| Formula | Symmetry | System | Method | Result | measured |
|---|---|---|---|---|---|
| HfMoS2Te2 | P3m1 | +0.8% biaxial strain in the (0001) plane | rev-vdW-DF2 | strain perpendicular to the (0001) plane -0.639 % | - |
| Co6MgGe3Si3 | P-6m2, #187 | (0001) in-plane biaxial strain of -1.2% | PBE | strain perpendicular to the (0001) plane 0.515 % | - |
| bismuth sulphide | - | isolated sheet | WC | EA 5.38 eV | - |
| NbTiSi4 | Amm2 | - | PBEsol | V/N 14.3 Å³/atom | - |
| α-trimagnesium diantimonide | - | - | r2SCAN | enthalpy of formation -0.48 eV atom⁻¹ | formation enthalpy = -68 kcal/mol, or -0.59 eV/atom |
| ordered Cd0.5Hg0.5Se | P3m1, #156 | - | PBEsol | V/N 28.7 Å³/atom | - |
| bismuth(III) chloride | P6_3/m, #176 | - | WC | hole effective mass (harmonic mean over directions) 1.813 mₑ | - |
| HfZrTi2Si8 | Cm | +0.8% biaxial strain in the (001) plane | PBE | longest center-to-vertex distance in the Si coordination polyhedron 3.124 Å; strain perpendicular to the (001) plane -0.554 % | - |